Al3 Ru1 Ta2 [P6₃/mmc] was studied in MACE-MPA-0 (machine-learned potential), where its min. optical phonon freq. at Γ (imag. as negative) equals 76.00 cm⁻¹.
YbNi4Zn [F-43m] was studied in PBEsol (remark: doubtful), where its atomic volume equals 12.9 Å3/atom.
Sc4Au3Al [R-3m] (at 3 GPa) was studied in MACE-MPA-0 (machine-learned potential), where its atomic volume equals 19.2 Å3/atom.
Ba1 H1 Li1 Se1 [P4/nmm] was studied in r²SCAN+D4, where its formation enthalpy equals -1.29 eV atom⁻¹.